Calculated properties

C12H12Cl4CuN2 (No. 2)
functional: r²SCAN+rVV10
N 2p electron count per atom (filled states): 3.0
N 2p-band center vs. VBM (occupied states): -6.86 eV
H 1s electron count per atom (filled states): 0.6
H 1s-band center vs. VBM (occupied states): -6.58 eV
Cu 3d electron count per atom (filled states): 9.4
Cu 3d-band center vs. VBM (occupied states): -2.13 eV

NpB3H12 (No. 226)
functional: r2SCAN meta-GGA
H 1s electron count per atom (filled states): 0.9
H 1s-band center vs. VBM (occupied states): -5.13 eV

InMg2Sc3 (No. 123)
functional: r2SCAN meta-GGA
Sc 3d electron count per atom (filled states): 2.0
occupied Sc 3d band center relative to the Fermi level: -1.07 eV
In 5s electron count per atom (filled states): 1.3
occupied In 5s band center relative to the Fermi level: -5.82 eV
In 5p electron count per atom (filled states): 2.7
occupied In 5p band center relative to the Fermi level: -2.27 eV

InCu4Ge (No. 216)
functional: r2SCAN meta-GGA
Cu 3d electron count per atom (filled states): 9.8
occupied Cu 3d band center relative to the Fermi level: -3.11 eV
In 5s electron count per atom (filled states): 1.3
occupied In 5s band center relative to the Fermi level: -5.69 eV
In 5p electron count per atom (filled states): 2.3
occupied In 5p band center relative to the Fermi level: -4.47 eV

Sc3ZrZn8 (P3m1)
functional: r2SCAN meta-GGA
Sc 3d electron count per atom (filled states): 2.1
occupied Sc 3d band center relative to the Fermi level: -1.45 eV
Zr 4d electron count per atom (filled states): 3.6
occupied Zr 4d band center relative to the Fermi level: -1.49 eV
Zn 3d electron count per atom (filled states): 9.9
occupied Zn 3d band center relative to the Fermi level: -7.40 eV

InCo2Mg2 (No. 71)
functional: r2SCAN meta-GGA
Co 3d electron count per atom (filled states): 8.0
occupied Co 3d band center relative to the Fermi level: -1.81 eV
In 5s electron count per atom (filled states): 1.5
occupied In 5s band center relative to the Fermi level: -6.13 eV
In 5p electron count per atom (filled states): 3.1
occupied In 5p band center relative to the Fermi level: -3.11 eV

Ga2AuCs (No. 63)
functional: r2SCAN meta-GGA
Cs 5p electron count per atom (filled states): 5.9
occupied Cs 5p band center relative to the Fermi level: -10.11 eV
Au 5d electron count per atom (filled states): 9.6
occupied Au 5d band center relative to the Fermi level: -5.18 eV
Ga 4s electron count per atom (filled states): 1.4
occupied Ga 4s band center relative to the Fermi level: -5.93 eV

BiHgSb (No. 11)
functional: r²SCAN+rVV10
Sb 5s electron count per atom (filled states): 1.8
occupied Sb 5s band center relative to the Fermi level: -9.42 eV
Sb 5p electron count per atom (filled states): 3.3
occupied Sb 5p band center relative to the Fermi level: -3.33 eV